{"formula": "Cu2Sb-type manganese aluminum germanide", "xc": "MACE-MPA-0 (machine-learned potential)", "lowest optical phonon at the zone centre (negative if imaginary) [cm⁻¹]": 122.1}
{"formula": "Ag2Cu", "sg": "I4/mcm", "xc": "PET-OMAD-S (machine-learned potential)", "lowest optical phonon at the zone centre (negative if imaginary) [cm⁻¹]": 64.56}